Simulation summary

reactant complex of the gas-phase abstraction WH2Cp2 + F → WHCp2 + HF, S = 1/2 by ωB97X-D3(BJ) => ΔS(298 K, 1 bar) relative to separated reactants -106.1 J/(mol K), length of the extra tungsten-fluorine bond connecting the two reaction partners 2.00 angstrom, W–F Mayer BO (additional inter-reactant bond) 0.79, q<sub>Hirshfeld</sub> (first reactant fragment) 0.32 e, spin density summed over the first reactant's atoms 0.94
reaction MoH2Cp2* → MoH2(Cp)* + (Cp)* on Mo(110) precovered with 10.3 CO per nm², 1.75 nm² surface supercell by harmonic transition-state theory on r²SCAN+rVV10//rev-vdW-DF2 (remark: the same calculation in rev-vdW-DF2 missed its lab check on clean surfaces' barriers; the saddle has no imaginary mode on a rigid slab; any barrier to entering the layer is left out; may be too fast, as any rise to the separated fragments isn't counted) => log10 of the probability of reaction per impinging gas molecule at 300 °C, provided the layer does not block it 0.0
ordered Hf<sub>0.5</sub>Zr<sub>0.5</sub>O<sub>2</sub> [#7], defect pair of F incorporated on the O sublattice and F incorporated on the O sublattice, polar orthorhombic phase, Hf and Zr in alternate (001) planes, charge +1, spin 1/2, on the O site with 1 Hf and 2 Zr at a mean 2.11 Å and the O site with 2 Hf and 1 Zr at a mean 2.11 Å, about C1 symmetry, nucleus: F with 2 Zr at 2.18 to 2.30 Å, 1 Hf at 2.23 Å and 1 O at 2.47 Å, part of the defect, 2.18 Å from the atom with the most spin by r²SCAN on HSE06 geometries (remark: this charge is never the stable one; in a test radical the isotropic part was over 25% off the all-electron value) => a<sub>iso</sub>(¹⁹F) 9.24 MHz, ¹⁹F axial hyperfine parameter (A∥ − a<sub>iso</sub>)/2 11.1 MHz
amorphous In-Ga-Zn oxide (In:Ga:Zn = 4:1:1), O atom (bonded to 1 In, 1 Ga and 2 Zn; 3.16 Å from the defect) at interstitial H (charge +1; as a hydroxyl; nearest metals Ga at 2.7 Å, Ga at 2.7 Å, In at 2.8 Å, In at 2.8 Å and In at 3.0 Å) by HSE06 on r²SCAN geometries (remark: such values missed their lab check; a learned potential made the glass) => ¹⁷O NMR quadrupolar coupling parameter C_Q -3.12 MHz